{"compound": "Fe3Ge (111) surface", "space_group": "I4/mmm", "method": "r2SCAN", "surface energy σ [J/m2]": 1.81}